Computed values

[HSE06] Zr2TaSe6, neutral Zr monovacancy (V_Zr) in a sheet, 36-atom cell: density of states N(E) averaged over approximately E_F ± 0.4 eV = 0.023 states/eV per atom
[SOGGA11] RbMn3Cr2S8 (space group C2/m, no. 12): density of states N(E) averaged over approximately E_F ± 0.4 eV = 0.586 states/eV per atom, near-E_F spin polarization = -27.79 %, largest local magnetic moment (spin contribution) = 2.582 Bohr magnetons
[LDA] TiVFeCo (space group F-43m, no. 216), Nb substitutional on Ti (Nb_Ti), 1 in 8: density of states N(E) averaged over approximately E_F ± 0.4 eV = 1.327 states/eV per atom, near-E_F spin polarization = 24.04 %, net magnetic moment of the simulation cell (spin only) = 13.44 Bohr magnetons, largest local magnetic moment (spin contribution) = 0.945 Bohr magnetons
[HSE06] ordered Sr0.75Ca0.25Al2 (space group Cm, no. 8), Zr substitutional on Sr (Zr_Sr) (next to 12 Al, 1 Ca and 3 Sr), 1 in 9: density of states N(E) averaged over approximately E_F ± 0.4 eV = 0.420 states/eV per atom
[r2SCAN] ordered Hf1.5Zr1.5C2N (space group P-3m1, no. 164): density of states N(E) averaged over approximately E_F ± 0.4 eV = 0.178 states/eV per atom
[r2SCAN] Zr2Ir3PtSi4 (space group C222, no. 21), Hf substitutional on Zr (Hf_Zr), 1 in 6: density of states N(E) averaged over approximately E_F ± 0.4 eV = 0.350 states/eV per atom
[PBEsol] Y3Co3In (space group Cmcm, no. 63), neutral antisite Y on the Co sublattice (Y_Co) (next to 1 Co), 42-atom cell: density of states N(E) averaged over approximately E_F ± 0.4 eV = 0.946 states/eV per atom, near-E_F spin polarization = -7.02 %, net magnetic moment of the simulation cell (spin only) = 4 Bohr magnetons, largest local magnetic moment (spin contribution) = 0.617 Bohr magnetons
[LDA] VSnS4 (space group C2/m): density of states N(E) averaged over approximately E_F ± 0.4 eV = 0.531 states/eV per atom, near-E_F spin polarization = 40.33 %, largest local magnetic moment (spin contribution) = 0.860 Bohr magnetons